DFT results

a shorted capacitor of polar (Pca21) Hf0.5Zr0.5O2 (111) between Rh(111) electrodes (6 cation planes thick, ordered alloy, fcc Rh strained to fit the film, abrupt single-domain model, polarization counted from cubic fluorite, polarized from bottom to top, with one O vacancy just under cation plane 6 from the bottom (by its place in the cubic fluorite), on a site that is fourfold in the bulk, one per 45 Å², neutral cell, planes counted from the interface that the polarization points away from) was studied in r2SCAN+rVV10 (remark: not checked against measurements), where its density of states at the Fermi level in cation plane 1 equals 0.055 per eV per cation, its density of states at the Fermi level in cation plane 2 equals 0.0032 per eV per cation, its density of states at the Fermi level in cation plane 3 equals 0.00017 per eV per cation, its density of states at the Fermi level in cation plane 4 equals 0.00032 per eV per cation, its density of states at the Fermi level in cation plane 5 equals 0.0053 per eV per cation and its density of states at the Fermi level in cation plane 6 equals 0.11 per eV per cation. Within r2SCAN+rVV10, a zero-bias junction of w-Zn0.67Mg0.33O(0001) with N-terminated ZrN(111) on both sides (8 cation layers, cation-ordered alloy with the minority species in zigzag chains, rocksalt-structured ZrN strained into lattice match with the film, sharp-interface monodomain model, layers indexed from the interface at the tail of P) (remark: not checked against measurements; an electrode reconstructed) is found to have a density of states at the Fermi level in cation plane 1 of 0.00015 per eV per cation, a density of states at the Fermi level in cation plane 2 of 9.4e-06 per eV per cation, a density of states at the Fermi level in cation plane 3 of 1.6e-06 per eV per cation, a density of states at the Fermi level in cation plane 4 of 1.3e-06 per eV per cation, a density of states at the Fermi level in cation plane 5 of 6.2e-06 per eV per cation and a density of states at the Fermi level in cation plane 6 of 3.5e-05 per eV per cation. the short-circuited CoSi2/o-Hf0.5Zr0.5O2/CoSi2 heterostructure (polar Pca2_1 phase, Si-terminated electrodes, all layers (001)-oriented) (8 cation planes thick, ordered alloy, fluorite-type CoSi2 strained to fit the film, abrupt single-domain model, polarization counted from cubic fluorite, with 1/2 O removed and 1/2 F added for each outermost cation at its top interface, polarized away from the top interface, planes counted from the interface that the polarization points away from) was studied in r2SCAN+rVV10 (remark: not checked against measurements; the electrode is strained by up to 5.1%), where its density of states at the Fermi level in cation plane 1 equals 0.067 per eV per cation, its density of states at the Fermi level in cation plane 2 equals 0.0061 per eV per cation, its density of states at the Fermi level in cation plane 3 equals 0.00021 per eV per cation, its density of states at the Fermi level in cation plane 4 equals 1.5e-05 per eV per cation, its density of states at the Fermi level in cation plane 5 equals 2.8e-05 per eV per cation and its density of states at the Fermi level in cation plane 6 equals 0.00035 per eV per cation. Within r2SCAN+rVV10, the Mo(110)/wz-Al0.67Sc0.33N(0001)/Mo(110) heterostructure under short-circuit conditions (8 cation planes thick, ordered alloy with zigzag chains of the rarer cation, bcc Mo strained to fit the film, abrupt single-domain model, with 1/3 N removed and 1/3 O added for each outermost cation at its top interface, polarized away from the top interface, planes counted from the interface that the polarization points away from) (remark: not checked against measurements) is found to have a density of states at the Fermi level in cation plane 1 of 0.053 per eV per cation, a density of states at the Fermi level in cation plane 2 of 0.0040 per eV per cation, a density of states at the Fermi level in cation plane 3 of 0.00059 per eV per cation, a density of states at the Fermi level in cation plane 4 of 0.00011 per eV per cation, a density of states at the Fermi level in cation plane 5 of 0.00025 per eV per cation and a density of states at the Fermi level in cation plane 6 of 0.0013 per eV per cation. Within r2SCAN+rVV10, a shorted capacitor of wurtzite Ga0.67Sc0.33N (0001) between B-ended ZrB2(0001) electrodes (8 cation planes thick, ordered alloy with zigzag chains of the rarer cation, AlB2-type ZrB2 strained to fit the film, abrupt single-domain model, planes counted from the interface that the polarization points away from) (remark: not checked against measurements) is found to have a density of states at the Fermi level in cation plane 1 of 0.013 per eV per cation, a density of states at the Fermi level in cation plane 2 of 0.00076 per eV per cation, a density of states at the Fermi level in cation plane 3 of 7.1e-05 per eV per cation, a density of states at the Fermi level in cation plane 4 of 2.7e-05 per eV per cation, a density of states at the Fermi level in cation plane 5 of 0.00014 per eV per cation and a density of states at the Fermi level in cation plane 6 of 0.0010 per eV per cation. a zero-bias junction of w-Zn0.67Mg0.33O(0001) with Al-terminated IrAl(001) on both sides (8 cation planes thick, ordered alloy with zigzag chains of the rarer cation, CsCl-type IrAl strained to fit the film, single domain, planes counted from the interface that the polarization points away from) was studied in r2SCAN+rVV10 (remark: not checked against measurements; the electrode is strained by up to 6.2%; an interface reacted), where its density of states at the Fermi level in cation plane 1 equals 0.0091 per eV per cation, its density of states at the Fermi level in cation plane 2 equals 0.0046 per eV per cation, its density of states at the Fermi level in cation plane 3 equals 0.0039 per eV per cation, its density of states at the Fermi level in cation plane 4 equals 0.0027 per eV per cation, its density of states at the Fermi level in cation plane 5 equals 0.0016 per eV per cation and its density of states at the Fermi level in cation plane 6 equals 0.0018 per eV per cation.